Simulation summary

alpha-cristobalite SiO2 (101) surface carrying 4.9 × 10¹⁴ single silanols/cm², band of the bend of OH bonded to Si (mixed with the motion of the slab's own bonds; Si-O stretch of OH bonded to Si; 2 modes per cell) at the reacting site before the step O-HfCl3* + H2O → O-HfCl2(OH)* + HCl (earlier: HfCl4 binds at O-H and loses Cl as HCl), cell area 1.6 nm²; r2SCAN+rVV10 (remark: such values missed their lab check in r2SCAN+rVV10; less sure, as it couples to atoms that were held); harmonic wavenumber (intensity-weighted mean): 864 cm-1